Calculations on anatase TiO2 with 3 Te for Ti in 8 formula units (one quasi-random cell, stress-free, space group P1, the ideal anatase cell's axes a ≤ b) with PBEsol on r²SCAN+rVV10 geometries (remark: not checked against measurements; the anatase cell is partly reconstructed) yield a mean Born effective charge of Te along a of 4.50 e, a mean Born effective charge of Te along b of 4.36 e, a mean Born effective charge of Te along c of 5.88 e, a mean Born effective charge of Ti along a of 5.56 e, a mean Born effective charge of Ti along b of 5.54 e and a mean Born effective charge of Ti along c of 5.41 e.